Calculated properties

Task: estimate the hybrid DFT (HSE06) result for In$_{2}$AlGa$_{5}$As$_{6}$Sb$_{2}$ (Pm) (close dopant pair) (remark: doubtful: it includes the strain energy of another functional's geometry).
Answer: E$_{int}$ of the pair (< 0 for attraction) 0.005 eV

Task: estimate the hybrid DFT (HSE06) result for Sr$_{6}$Au$_{9}$Ag$_{3}$Al$_{10}$Cd$_{2}$ (P1) (intermediate pair configuration) (remark: doubtful: it includes the strain energy of another functional's geometry).
Answer: E$_{int}$ of the pair (< 0 for attraction) 0.103 eV

Task: estimate the optPBE-vdW result for Cs$_{6}$Na$_{3}$Ir$_{3}$O$_{2}$Cl$_{16}$ (P1) (intermediate pair configuration) (remark: doubtful: it includes the strain energy of another functional's geometry).
Answer: E$_{int}$ of the pair (< 0 for attraction) -0.025 eV

Q: What does DFT (r2SCAN) give for ZrSn$_{3}$S$_{5}$BrTe$_{2}$ (P1) (intermediate pair configuration) (remark: doubtful: the reference from which the result counts may be unsound)?
A: The E$_{int}$ of the pair (< 0 for attraction) is -0.294 eV.